According to r2SCAN+rVV10, Na2La2PaSe6 (C2/m) has a formation energy of -1.9 eV per atom.
According to DFT-r2SCAN, Co$_3$ZrAs$_2$ (C2/m, monoclinic) has a formation energy of -0.5 eV per atom.
At the DFT-r2SCAN level, Sn$_7$Fe$_2$La$_3$ (Cmmm, orthorhombic) shows a mean Bader basin volume (La) of 24.2 Å³, a mean Bader basin volume (Fe) of 16.3 Å³ and a mean Bader basin volume (Sn) of 28.9 Å³.
According to r2SCAN+rVV10, RhCaB (P4/nmm, tetragonal) has an interband ε2 (0.5 eV) of 62, an interband ε2 (0.75 eV) of 42, an interband ε2 (1 eV) of 33, an interband ε2 (1.25 eV) of 20, an interband ε2 (1.5 eV) of 13 and an interband ε2 (2 eV) of 11.
According to DFT-r2SCAN, CuRhCoTa (Pmmm, orthorhombic) has an electrons per atom (filled shells, Cu 3d) of 9.6 and a band centre from the Fermi level (filled shells, Cu 3d) of -3.66 eV.
At the r2SCAN+rVV10 level, InY$_3$P (Pnma, orthorhombic) shows a site moments (In) of -0.04 μB.
According to r2SCAN+rVV10, In$_2$NaRbI$_6$ (R3, rhombohedral) has a mean Bader basin volume (Rb) of 30.8 Å³, a mean Bader basin volume (Na) of 11.4 Å³, a mean Bader basin volume (In) of 23.6 Å³ and a mean Bader basin volume (I) of 53.6 Å³.
According to r2SCAN+U, Cr$_3$Mn$_5$O$_{16}$ (Cm, monoclinic) has an electrons per atom (filled shells, Mn 3d) of 4.8, a band centre from the valence band top (filled shells, Mn 3d) of -4.64 eV, an electrons per atom (filled shells, Cr 3d) of 3.9, a band centre from the valence band top (filled shells, Cr 3d) of -3.37 eV, an electrons per atom (filled shells, O 2p) of 4.8 and a band centre from the valence band top (filled shells, O 2p) of -3.67 eV.